Computed values

tetragonal ScNiAlN(100) surface in P4/nmm, slab thickness = 5.0 Å; DFT-r2SCAN; surface energy γ 1.85 J/m2
tetragonal ordered Hf0.875Ti0.125C in P4/mmm, B_C (site 1 of 4), 1 out of 16; HISS; average DOS within approximately ±0.4 eV of the Fermi level 0.115 states/eV per atom
Np2Ni2In in P4/mbm, (100) surface, 10.5 Å film; LDA+SOC (remark: not the ground state); net spin moment 0.83 Bohr magnetons per atom
Si5C3 in I-42m, neutral C vacancy (site 2 of 2), 40-atom cell, C-rich; DFT-r2SCAN; defect formation enthalpy ΔHf 0.02 eV